Computed values

Calculations on initially clean m-HfO2(-111) with an adsorbed HF density of 3.1 × 10¹⁴ cm⁻² (1.31 nm^2 surface supercell) with r²SCAN+rVV10 (remark: a rebuilt layer, which a real surface needn't reach) yield a mean net atomic charge (Bader) of added F with 1 Hf neighbors of -0.75 e and a mean F-Hf bond length for added F bonded to 1 Hf of 1.965 Å.